First-principles data

formula	space group	case	method	remark	result	experimental value
Zn$_{3}$Mg$_{2}$S$_{5}$	I$\bar{4}$m2, No. 119	point defect $\mathrm{V_{S}}^{0}$ (site 1 of 3), 50 atoms per supercell	PBE0-1/3	-	calculated maximum gap around the Fermi energy 4.188 eV; calculated gap between the highest occupied and lowest unoccupied levels 4.188 eV	-
AsP	P3m1, No. 156	sheet, number of layers: 1	DFT-r2SCAN	doubtful	electron affinity χ 4.18 eV	-
Ti3MoC4	I4/mmm	(100) surface, 8.6 Å film	DFT-HSE06	doubtful: it includes the strain energy of another functional's geometry	γ$_{surf}$ 1.56 J m-2	-
AgCsBr$_{2}$	-	(100) film, about 10 Å thick, with copper in place of the outermost silver	DFT-HSE06	-	calculated electronic band gap 3.41 eV	-
(11$\bar{2}$0) ScRbTe$_{2}$ surface	R$\bar{3}$m, No. 166	d$_{slab}$ = 6.4 Å	DFT-HSE06	-	γ$_{surf}$ 0.41 J m-2	-
Ir$_{6}$Hf$_{3}$ScY$_{2}$	Immm, No. 71	-	r²SCAN+SOC	-	mean atomic volume 18.0 Å³ per atom	-
La$_{5}$BaSb$_{6}$	C2/m, No. 12	-	MACE-MPA-0 (machine-learned potential)	-	bulk modulus K 45 GPa	-
rock salt HfC	-	point defect $\mathrm{Cd_{Hf}}$, 1/16 substitution	TPSS	-	density of states N(E) averaged over approximately E$_{F}$ ± 0.4 eV 0.222 states/eV per atom	-
BiCoTlCl$_{6}$	P312, No. 149	point defect $\mathrm{O_{Cl}}$, 1/18 substitution	DFT-r2SCAN	-	calculated gap between the highest occupied and lowest unoccupied levels 0.737 eV	-
Ag$_{4}$Y$_{3}$Mg	P4/mmm, No. 123	point defect $\mathrm{V_{Ag}}^{0}$, relative to the pure elements, supercell of 32 atoms	DFT (LDA)	doubtful: it includes the strain energy of another functional's geometry	E$_{form}$ 1.45 eV	-
(101) Ag$_{5}$HfMg$_{4}$ surface	P4/mmm, No. 123	d$_{slab}$ = 12.5 Å	DFT-r2SCAN	-	density of states N(E) averaged over approximately E$_{F}$ ± 0.2 eV 0.435 states/eV per atom	-
IrLaMgGe$_{2}$	-	(100) film, about 12 Å thick, with scandium in place of the outermost lanthanum	DFT-HSE06	-	calculated electronic band gap 0.00 eV	-
(001) SnBa$_{2}$Te$_{3}$ surface	C2/c, No. 15	d$_{slab}$ = 18.1 Å	DFT-PBEsol	-	ionization energy 3.99 eV	-
(010) Ru$_{2}$BaGe$_{2}$ surface	Fddd, No. 70	d$_{slab}$ = 7.9 Å	DFT-HSE06	-	calculated electronic band gap 0.00 eV	-
FeHf$_{6}$Ge$_{2}$	P31m, No. 157	-	DFT-HSE06	-	density of states N(E) averaged over approximately E$_{F}$ ± 0.4 eV 0.750 states/eV per atom	-
B$_{5}$N$_{4}$P	I$\bar{4}$, No. 82	-	DFT-r2SCAN	-	heat of formation -0.77 eV/atom	-
CoYSb$_{2}$	P4/nmm, No. 129	-	PBEsol+DMFT	-	maximum long-time d-shell magnetic moment in the paramagnetic phase 0.570 μB; instantaneous d-shell moment (maximum over sites) 1.460 μB	-
(001) SnSrRb$_{2}$Te$_{4}$ surface	I$\bar{4}$2m, No. 121	d$_{slab}$ = 8.0 Å	DFT-PBEsol	-	ionization energy 5.40 eV	-
FeRuSr$_{4}$O$_{8}$	Cmmm, No. 65	-	DFT-PBEsol	-	density of states N(E) averaged over approximately E$_{F}$ ± 0.4 eV 0.387 states/eV per atom; spin polarization P close to the Fermi level -42.92 %; largest local magnetic moment (spin contribution) 2.246 μB	-
Al$_{3}$CuAg	P$\bar{3}$m1, No. 164	-	SevenNet-l3i5 (machine-learned potential)	-	mean atomic volume 16.9 Å³ per atom	-
Mg2BN2Br	C2/c	(010) surface, 9.9 Å film	LAK	doubtful: it includes the strain energy of another functional's geometry	γ$_{surf}$ 0.87 J m-2	-
monoclinic WO$_{3}$	P2$_{1}$/c, No. 14	point defect $\mathrm{Ga_{W}}$ (site 1 of 2), 1/8 substitution	DFT-HSE06	doubtful	calculated maximum gap around the Fermi energy 1.453 eV	undoped WO3 (P21/c): band gap 2.7 eV
ThFe2Si2	I4/mmm	(100) surface, 6.0 Å film	DFT-r2SCAN	doubtful	work function 4.04 eV	-
Hf2AsP	R3m	(11-20) surface, 7.3 Å film	DFT-r2SCAN	-	mean nearest-neighbour distance 2.522 Å; distance between the top and bottom atomic planes of the slab 5.918 Å; shortest interatomic distance 2.419 Å	-